DFT results

r²SCAN on HSE06 geometries gives a complex of substitutional calcium on the hafnium site and substitutional tungsten on the hafnium site in monoclinic hafnium oxide [P2$_{1}$/c, monoclinic] (charge +1, spin 1/2, about C1 symmetry, nucleus: Hf with 7 O at 2.04 to 2.20 Å, 2.09 Å from the atom with the most spin) (remark: this charge is never the stable one) a spin density integrated over the atom's Voronoi cell of -0.018 electrons.
PBEsol on HSE06 geometries predicts that a complex of a bismuth substitutional and a selenium substitutional in silicon (Si) (charge 0, spin 1/2, about C3v symmetry, nucleus: Se with 3 Si at 2.42 to 2.44 Å and 1 Bi at 3.16 Å, part of the defect, 2.42 Å from the atom with the most spin) (remark: probably depends on the cell's size) has a spin density integrated over the atom's Voronoi cell of 0.034 electrons.